Calculated properties

[r²SCAN+rVV10] tetragonal Tl9SbTe6 (211) surface (#79) (remark: perhaps lowered by a distortion): E_surf = 0.36 J m-2
[r²SCAN] Zr2V3Si4 (P21/c), (11-3) surface: E_surf = 2.43 J m-2
[revTPSS] Mo2GaC MAX phase, Co at an interstitial site (Co_i): single-atom cobalt binding energy in the host = -0.87 eV, partial atomic volume of a single added Co atom = 7.4 Å³, net cell magnetic moment change ΔM for one added Co atom = 0.00 Bohr magnetons
[HSE06] cubic Ba8Sr8Ca8Mo7SeO48 (#216): computed band-gap energy = 3.50 eV
[r²SCAN+rVV10] CsGaTe2 (C2/c): volume per atom = 39.6 A^3/atom
[PBEsol] Ta3Ga2N (P4132): crystal density = 13.78 g cm⁻³, decomposition energy ΔE_d (compound minus competing phases) = 31 meV atom⁻¹, density of states at the Fermi energy = 0.29 per eV per atom
[RPBE] Rh7Sn3 (C2/m), (11-2) surface: non-dissociative H2O adsorption energy with the RPBE functional = -0.12 eV
[r²SCAN+rVV10] triclinic C5H4O2N4 (#2): magnetic moment = 0.00 μ_B/atom
[r²SCAN+rVV10] trigonal Zn3TeSe2 (#156): magnetic moment = 0.00 μ_B/atom
[QSGW with the vertex] cubic RuTeSe (#198): bandgap E_g (QSGW + vertex) = 1.07 eV, vertex-corrected QSGW direct band gap = 1.30 eV
[r²SCAN] tetragonal Ir3Si (#140): lowest E_f (antisite pair) = 2.26 eV
[r²SCAN] rhombohedral LaNi2Si (0001) surface (#166): ΔE_ads of undissociated H2O at the r²SCAN level = -0.72 eV
[r²SCAN] kesterite Ag2ZnSnTe4: crystal density = 5.87 g cm⁻³, decomposition energy ΔE_d (compound minus competing phases) = -11 meV atom⁻¹, cohesive energy = 2.72 eV per atom
[r²SCAN+rVV10] tetragonal Tl9SmTe6 (123) surface (#87): E_surf = 0.38 J m-2
[r²SCAN] monoclinic La4Zn3O9 (#15): crystal density = 5.55 g cm⁻³, decomposition energy ΔE_d (compound minus competing phases) = 171 meV atom⁻¹, cohesive energy = 5.60 eV per atom
[an optimally tuned hybrid] trigonal NdCu3S3 (#162) (remark: 4f levels left out): computed band-gap energy = 1.96 eV
[RPBE] hexagonal PrNi4B (11-22) surface (#191), nonmagnetic calculation: E_surf = 1.48 J m-2
[r²SCAN+U] monoclinic Bi7Cu16MnO32 (#5): volume per atom = 11.4 A^3/atom
[RPBE] orthorhombic Ga2SbTe3 (#71) (remark: on (001)): areal double-layer capacitance C_dl from DFT-RPBE = 15.7 μF/cm², potential of zero charge (RPBE) = -0.36 V
[RPA, on RPBE's structures] orthorhombic TaNbMo (001) surface (#42): RPA adsorption energy of CO = -2.47 eV
[r²SCAN] rhombohedral Sr3InCrO6 (#167): crystal density = 5.77 g cm⁻³, decomposition energy ΔE_d (compound minus competing phases) = -37 meV atom⁻¹, cohesive energy = 5.26 eV per atom
[r²SCAN] hexagonal BaPb3 (#194): magnetic moment = 0.00 μ_B/atom
[r²SCAN+U] tetragonal Ra2VO4 (#139): magnetic moment = 0.00 μ_B/atom
[r²SCAN] Ba3Ge2N2 (P21/m), species: N2: average energy required to remove all N2 = 1.96 eV per molecule, theoretical weight loss on complete N2 release = 4.8 %